Computed values

Q: What does r²SCAN give for substitutional Ni solute on the Ti site at the (0001) deformation fault (I2) in Ti (space group No. 194) (remark: this method missed its lab check; this method probably overstates the magnetism)?
A: The Δγ per 1% of sites (dilute random solution estimate) is -14.2 mJ/m².